Computed values

Hf4O2N3 (Cm) by r²SCAN => density ρ 11.96 g/cm^3, average nearest-neighbor distance 2.159 Å, a-axis lattice constant 9.965 Å, length of lattice vector b 4.403 Å, c 7.039 Å, angle between the a and c axes of the conventional cell 134.9 °
AgInBi(110) surface (F-43m, no. 216), 12.0 Å slab by r2SCAN+SOC => work function 4.2 eV
SrCuTeF (P4/nmm, no. 129), Cl on the Te site (Cl_Te), on 1 of 8 sublattice sites by HSE => computed largest eigenvalue gap in the neighborhood of the Fermi level 1.182 eV, computed energy separation between the highest filled and lowest empty states 0.000 eV
Ga6PAs4Sb (Cm, no. 8), neutral missing Ga atom (v_Ga) (site 1 of 6), supercell size: 36 atoms, reference: pure elements by OFR2 (remark: doubtful: it includes the strain energy of another functional's geometry) => E_f 2.7 eV
AuCu4 (Immm, no. 71), neutral missing Cu atom (v_Cu) (next to 4 Au and 8 Cu), periodic cell with 35 atoms by r²SCAN => DOS near EF (about ±0.4 eV) 0.286 states/eV per atom
Ag5Al (Cmmm), (010) surface, 6.0 Å film by LDA => surface energy σ 1.3 J/m^2
Cs2NbBr2I4 (I4/mmm, no. 139), neutral Br self-interstitial (Br_i), periodic cell with 36 atoms by HSE03 => DOS near EF (about ±0.4 eV) 0.396 states/eV per atom
MgGeAsP (I2_12_12_1, no. 24) by HSE => E_form -0.4 eV per atom